Calculated properties

Crystal & Space group & Case & Theory & Remark & Formation enthalpy [eV] \\
\hline
AuAgF₆ & No. 149 & Vac_F⁰, relative to the pure elements, supercell of 24 atoms & hybrid DFT (HSE06) & doubtful: it includes the strain energy of another functional's geometry & 0.74 \\
Ta3NbO10 & P1 & neutral O vacancy (site 1 of 10), 28-atom cell, from the pure elements & hybrid DFT (HSE06) & - & 6.41 \\
Pt₃SSe₂Te₃ & No. 8 & Se_Te⁰ (site 1 of 3), relative to the pure elements, supercell of 27 atoms & hybrid DFT (HSE06) & doubtful: it includes the strain energy of another functional's geometry & 0.03 \\
ScIr6Si4 & P-6m2 & neutral Ir vacancy (4-fold site), 33-atom cell, from the pure elements & vdW-DF-cx & doubtful: it includes the strain energy of another functional's geometry & 1.71 \\
TiNiSi4 & C2/m & neutral Si-on-Ni antisite, 36-atom cell, from the pure elements & MACE-MPA-0 (machine-learned potential) & - & 2.77 \\
RhPd₂In₄ & No. 139 & Vac_Rh⁰, relative to the pure elements, supercell of 28 atoms & vdW-DF3-opt2 & doubtful: it includes the strain energy of another functional's geometry & 0.74 \\
MgCdZnO3 & P63mc & neutral Zn interstitial, 48-atom cell, from the pure elements & MACE-MPA-0+D3(BJ) (machine-learned potential) & - & 1.66 \\
In₅GaAs₃Sb₃ & No. 156 & Vac_In⁰ (site 1 of 5), relative to the pure elements, supercell of 36 atoms & optPBE-vdW & doubtful: it includes the strain energy of another functional's geometry & 0.77 \\
magnesium orthogermanate & No. 148 & Vac_Mg⁰ (site 1 of 2), relative to the pure elements, supercell of 42 atoms & DFT (r2SCAN) & - & 10.22 \\
Y₂Cu₂Ga & No. 12 & Yᵢ⁰, relative to the pure elements, supercell of 35 atoms & DFT (r2SCAN) & - & 3.01 \\
RhCu2Zn5 & C2/m & neutral Rh vacancy, 32-atom cell, from the pure elements & DFT (r2SCAN) & - & 1.73 \\
TaNb₅AsP₅ & No. 1 & As_Ta⁰, relative to the pure elements, supercell of 48 atoms & DFT (r2SCAN) & - & 4.73 \\
InGa₅P₆ & No. 3 & Vac_Ga⁰ (site 3 of 3), relative to the pure elements, supercell of 24 atoms & DFT (r2SCAN) & - & 4.57 \\
Sr₈AsP₅ & No. 82 & Vac_P⁰ (site 2 of 2), relative to the pure elements, supercell of 28 atoms & r2SCAN+SOC & doubtful: it includes the strain energy of another functional's geometry & 0.16 \\
A-site-ordered perovskite SrFe₄Cu₃O₁₂ & - & Vac_O⁰, relative to the pure elements, supercell of 40 atoms & DFT (r2SCAN) & doubtful & 1.92 \\
Zr₂Ti₅NiSi₈ & No. 6 & Vac_Zr⁰ (5-fold site), relative to the pure elements, supercell of 32 atoms & hybrid DFT (HSE06) & doubtful: it includes the strain energy of another functional's geometry & 3.80 \\